At the r2SCAN level, RbK3Zn2Pb2 (space group Pm) shows an atomic volume of 37.5 Å³/atom.

According to r2SCAN+U+rVV10, CsNaMoBr6 (space group P312) has an atomic volume of 38.5 Å³/atom.

According to r2SCAN+rVV10, CsZnAsTe3 (space group P2_1/m) has an atomic volume of 34.8 Å³/atom.

According to r2SCAN, NiPd5 (space group P-62m) has an atomic volume of 14.5 Å³/atom.

At the r2SCAN level, BaGaNpO6 (space group P312) shows an atomic volume of 15.9 Å³/atom.

According to r2SCAN, SrPb2NpO6 (space group R3) has an atomic volume of 16.7 Å³/atom.

At the r2SCAN+rVV10 level, Cs3Cu3As2 (space group R-3m) shows an atomic volume of 29.4 Å³/atom.

According to r2SCAN, Ba2CuGa5 (space group Cmcm) has an atomic volume of 24.9 Å³/atom.